Computed values

[HSE06] α-aluminum trifluoride (R3̄c), Co interstitial (Coᵢ): distance from the Co atom to its nearest neighbour, F (charge +1) = 2.12 Å, distance from the Co atom to its nearest neighbour, F (charge -1) = 1.96 Å, distance from the Co atom to its nearest neighbour, F (charge -2) = 1.99 Å